Crystal; Space group; Method; Remark; E_mix (ref. FeCu2Al4 and FeCu2In4, both I4/mmm) [meV per atom]
FeCu2Al2In2; F222; DFT (r2SCAN); doubtful; 57.33